r2SCAN+rVV10 gives an AbC CaB-derived PtSSe/PtS₂ bilayer with the upper PtSSe layer translated by 5/12 of the long diagonal, S-Pt-Se from the bottom (stacking written bottom to top (capitals = anions), both layers on one strained lattice, AbC AbC at 1/3) (remark: not checked against measurements) a ΔE_stack vs. AbC AbC of 23.56 meV per unit cell, a van der Waals gap (distance between facing atomic planes) of 2.871 Å and a ΔV (top vacuum − bottom vacuum) of 704.7 mV. DFT-r2SCAN predicts that diffusion of the pair of substitutional Nb and a vacancy on Al sites along the Σ3 (111)[1-10] symmetric tilt grain boundary in CsCl-type IrAl (remark: not checked against measurements) has a point-defect segregation energy from bulk IrAl (negative if exothermic) of -0.58 eV. r2SCAN on r2SCAN+rVV10 geometries gives a surface Hf atom (bonded to 4 O and 2 F, and to C of the adsorbate; 1.0 Å below the adsorbate-free surface's top heavy atom) beside intact adsorbed Ru(EtCp)2 on monoclinic HfO₂(001) after fluorination, with 7.6 F atoms/nm² in bridge sites (coverage = 0.95/nm2) (remark: one of several forms of this termination; the surface is metastable, as it has a lower form) a Bader charge on Hf in the ground state of 2.64 e. LAK with a full core hole on r2SCAN geometries gives an O atom (neighbours Ga at 1.91 Å (which has 5 O), Ga at 1.93 Å (5 O), Ga at 1.94 Å (5 O)) in amorphous Ga2O3 (defect-free, quenched sample 5, 1 eV broadening, energy scale calibrated to ZnO's measured peak) (remark: not checked against measurements; a learned potential made the glass) a σ_peak (O K-edge absorption, 1st of 4 peaks) of 1.10 Mb, an O K-edge absorption cross section at the 2nd of 4 peaks of 0.63 Mb, a maximum cross-section of the 3rd of 4 peaks in the O K-edge absorption spectrum of 0.50 Mb and an O K-edge XAS peak cross-section (peak 4 of 4) of 0.49 Mb. transition-state theory on r2SCAN+rVV10 predicts that the reaction Y-O + NH3 → Y-NH2 + H-O of one molecule with one Y-O bond in a-Y₂O₃ (breaking one 2.19 Å bond, chosen for its low saddle-point energy, between an attacked Y with 6 O ligands and a leaving O linking 3 Y at 113° and 124° to the bond) (remark: not checked against measurements; a learned potential made the glass; other bonds change too; may be several orders of magnitude too high; the search is unsure in glasses with a metal; the attacked bond doesn't fully break; includes a lasting rearrangement of the glass; no tunnelling or back reaction) has a log10 of the reaction rate per bond in s⁻¹ at 25 °C, in equilibrium with the gas at 1 bar of 7.6. DFT-HSE06 gives O on N's site with added H near the interface of Al2SiO5 on GaN(0001) (4.1 Å into the GaN from its (0001) gallium-face interface with Al₂SiO₅ (interface 1)) (remark: one site in one model; one charge is only metastable; its depth differs with its charge; this method missed its lab check) a (+2/+1) charge transition level above the VBM of GaN of 3.59 eV. DFT-HSE06 gives Ru on Bi's site in Aurivillius-phase SrBi2Ta2O9 (space group Cmc21) (remark: a charge may not be stable; the carriers may be the host's own) a highest stable charge state of 5 e. r2SCAN with semicore states predicts that an O atom (bonded to 4 In at 2.15 to 2.47 Å) in amorphous In-Ga-Zn-O (In:Ga:Zn = 4:1:1) (defect-free, melt-quenched sample 6) (remark: such values missed their lab check; a learned potential made the glass) has a NQCC C_Q for ¹⁷O of -2.11 MHz. r2SCAN+rVV10 predicts that the reaction AsH3(g) → AsH2* + H* (dissociative adsorption; AsH2 goes to the In atom and H to the P atom) at two top atoms that face each other across a trough (bare In and bare P) on clean (110) InP (1.47 nm² supercell) has a Δμ_⊥ per cell (TS minus unreacted surface, positive toward vacuum) of 0.16 e Å and a Δμ⊥ of the cell (outward), products adsorbed relative to the surface before the step of -0.08 e Å. ωB97M-V/SMD//B3LYP-D4 with no outer waters predicts that the aqueous conversion of [Bi(H3SiO4)(OH)(H2O)5]⁺ (distorted pentagonal bipyramidal, singlet, ligand bound by 1 O, protonated at O ×3) to [Bi(H3SiO4)(OH)(H2O)3]⁺ (square pyramidal, singlet, ligand bound by 1 O, protonated at O ×3) (balanced by liquid water; ligand, in any protonation state: silicate) (remark: not checked against measurements) has a change in standard Gibbs free energy at 25 °C of -17.5 kJ mol⁻¹. ωB97M-V//r2SCAN+rVV10 predicts that the etch step (*O)SiF3 + HF(g) + NH3(g) → *OH + NH3(g) + SiF4(g) (HF breaking the last Si-O back bond, with NH3 as the proton's relay; once the site has reacted with 1 HF) on amorphous SiO₂ surface with an OH density of 4.1 nm⁻² (initial bond lengths at one Si site: Si–F 1.56, 1.57, 1.57 Å, Si–O 1.59 Å, cell area 1.45 nm²) (remark: not checked against measurements; one patch of a glass that a learned potential made; one site of one small amorphous model; the product is barely a minimum; the surface is metastable, as it has a lower form) has a reaction energy to the adsorbed products, referenced to the separated reactants, excluding desorption of -0.99 eV. harmonic transition-state theory on rev-vdW-DF2 predicts that the reaction Al(Me-amd)I* → AlI* + Me-amd* on Al-terminated NiAl(100) (Me-amd: N,N'-dimethylacetamidinate) (remark: this method missed its lab check on barriers) has a log10(k_1/s⁻¹), forward step, T = 200 °C of 6.8, a log10(k_1/s⁻¹), forward step, T = 300 °C of 8.1 and a log10(k_1/s⁻¹), forward step, T = 400 °C of 9.0. r2SCAN+rVV10 gives the 4H-SiC(0001̄) surface with every top-layer C capped by one H, after 12.2 H per nm² are exchanged for Br (0.98 nm² surface cell) (remark: a rebuilt layer, which a real surface needn't reach; on the hexagonally stacked one of this polytype's two terraces; this method missed its lab check on level shifts) a change in the vacuum level from the unmodified surface, with potentials aligned deep in the slab of 2.33 eV. ωB97M-V//ωB97X-D3(BJ) predicts that the gas-phase dissociation Te(NH2)(NEt2)⁻ → Te(NEt2)⁻ + NH2 (remark: not checked against measurements) has a 0 K dissociation energy of 0.85 eV. DFT-HSE06 predicts that hafnium-site gold in HZO (HfZrO₄) (space group Pc) (net spin moment: 1 μB for charge 0, 0 μB for charge -1) (remark: such values missed their lab check) has an emission bandwidth at 0 K for electron capture by a center of charge 0 of 0.52 eV. LAK on r2SCAN geometries predicts that a Ga atom (bonded to 5 O; 2.41 Å from the defect) at an O vacancy (charge 0; the missing O was bonded to 4 Ga; nearest metals Ga at 1.5 Å, Ga at 2.0 Å, Ga at 2.3 Å, Ga at 2.4 Å and Ga at 3.3 Å) in amorphous In-Ga oxide (In:Ga = 1:5) (remark: such values missed their lab check; a learned potential made the glass) has a ⁷¹Ga C_Q of -14.0 MHz.